HSE06 gives a neutral zirconium-on-iron antisite defect (ZrFe) in ZrFe4Al8 (I4/mmm, no. 139) (26-atom cell, from the pure elements) (remark: doubtful: it includes the strain energy of another functional's geometry) a formation enthalpy of 2.87 eV.

HSE03 gives HfRu3C (Pm-3m, no. 221) an electronic DOS in a window of about ±0.4 eV centered on the Fermi energy of 0.234 states/eV per atom.

PBEsol gives an iridium substitutional on cobalt (IrCo) (site 1 of 3) in Co6Pd (R-3m, no. 166) (4.17% Ir) an electronic DOS in a window of about ±0.4 eV centered on the Fermi energy of 1.112 states/eV per atom, a spin polarization near E_F of -56.33 %, a total magnetization of the cell of 40.12 μB and a largest local spin magnetic moment μ_spin of 1.877 μB.

r2SCAN+D3(BJ) predicts that KNaH2 (P4/mmm, no. 123) has a B_0 of 19 GPa.